At the HSE06@PBE level, LuO3Y (R3c) shows a calculated band gap of 6.4 eV.